According to hybrid DFT (HSE06), NbCu2CoAl2 [Pmma] (on the lattice of NbRu2CoAl2) has a total magnetic moment per atom of 0.14 μ_B/atom. At the DFT-PBEsol level, CoAu2In2 [P-3m1, trigonal] shows a total magnetic moment per atom of 0.31 μ_B/atom.